r²SCAN predicts that Pd3PtCu3 (R-3) has a field gradient Vzz (Pd) of 0.55 ×10²¹ V/m², a field gradient's asymmetry (Pd) of 0.44, a quadrupole coupling size (Pd) of 8.74 MHz, a highest NQR line (Pd) of 2.53 MHz, a field gradient Vzz (Cu) of 1.50 ×10²¹ V/m² and a field gradient's asymmetry (Cu) of 0.43. r²SCAN+rVV10 gives K$_{2}$LiPaTe$_{4}$ (No. 10) a field gradient Vzz (Li) of 0.01 ×10²¹ V/m², a field gradient's asymmetry (Li) of 0.27, a quadrupole coupling size (Li) of 0.0094 MHz, a highest NQR line (Li) of 0.0048 MHz, a field gradient Vzz (Pa) of -23.0 ×10²¹ V/m² and a field gradient's asymmetry (Pa) of 0.52. r²SCAN+U+rVV10 predicts that Mn2AuI8 (C2/m) has a field gradient Vzz (Mn) of 4.49 ×10²¹ V/m², a field gradient's asymmetry (Mn) of 0.14, a quadrupole coupling size (Mn) of 35.8 MHz and a highest NQR line (Mn) of 10.7 MHz. r²SCAN+U gives Li2CoF4 (C2/m) a field gradient Vzz (Co) of 9.05 ×10²¹ V/m², a field gradient's asymmetry (Co) of 0.93, a quadrupole coupling size (Co) of 91.9 MHz and a highest NQR line (Co) of 17.9 MHz. r²SCAN+rVV10 gives C$_{11}$H$_{10}$BrF$_{3}$N$_{2}$O$_{3}$S (No. 2) a field gradient Vzz (S) of 3.27 ×10²¹ V/m², a field gradient's asymmetry (S) of 0.05, a quadrupole coupling size (S) of 5.50 MHz, a highest NQR line (S) of 2.75 MHz, a field gradient Vzz (Br) of 125 ×10²¹ V/m² and a field gradient's asymmetry (Br) of 0.04. r²SCAN gives PuCoGa (No. 189) a field gradient Vzz (Ga) of -4.42 ×10²¹ V/m², a field gradient's asymmetry (Ga) of 0.25, a quadrupole coupling size (Ga) of 18.3 MHz and a highest NQR line (Ga) of 9.23 MHz. r²SCAN+rVV10 predicts that SiBiP (No. 156) has a field gradient Vzz (P) of -4.11 ×10²¹ V/m² and a field gradient's asymmetry (P) of 0.01. r²SCAN gives Ca3Ni2Sn4 (C2/m) a field gradient Vzz (Ni) of 2.08 ×10²¹ V/m², a field gradient's asymmetry (Ni) of 0.47, a quadrupole coupling size (Ni) of 8.15 MHz and a highest NQR line (Ni) of 4.22 MHz. r²SCAN gives Pt$_{12}$InSb$_{3}$ (No. 42) a field gradient Vzz (In) of -1.54 ×10²¹ V/m², a field gradient's asymmetry (In) of 0.81, a quadrupole coupling size (In) of 28.7 MHz and a highest NQR line (In) of 4.51 MHz. r²SCAN predicts that V$_{2}$Mo$_{2}$Al$_{3}$ (No. 166) has a field gradient Vzz (V) of -1.00 ×10²¹ V/m², a field gradient's asymmetry (V) of 0.00, a quadrupole coupling size (V) of 1.26 MHz, a highest NQR line (V) of 0.270 MHz, a field gradient Vzz (Mo) of -0.86 ×10²¹ V/m² and a field gradient's asymmetry (Mo) of 0.00. r²SCAN+rVV10 gives Ba$_{2}$MnS$_{4}$ (No. 139) a field gradient Vzz (Ba) of -0.03 ×10²¹ V/m², a field gradient Vzz (Mn) of -0.73 ×10²¹ V/m², a field gradient's asymmetry (Mn) of 0.00, a quadrupole coupling size (Mn) of 5.82 MHz and a highest NQR line (Mn) of 1.75 MHz. r²SCAN predicts that CaIrGe$_{2}$ (No. 63) has a field gradient Vzz (Ca) of 1.65 ×10²¹ V/m², a field gradient's asymmetry (Ca) of 0.02, a quadrupole coupling size (Ca) of 1.63 MHz and a highest NQR line (Ca) of 0.349 MHz.